Calculated properties

crystal & symmetry & system & functional & E$_{f}$ [eV] \\
\hline
Ga3As2Sb & R3 & neutral Ga vacancy (site 1 of 4), 24-atom cell, from the pure elements & DFT-PBEsol & 2.11 \\